First-principles data

WAlSi (P3212) by r²SCAN -> reflectance at a wavelength of 450 nm 40 %, reflectance at a wavelength of 550 nm 43 %, reflectance at a wavelength of 633 nm 44 %, reflectance at a wavelength of 650 nm 44 %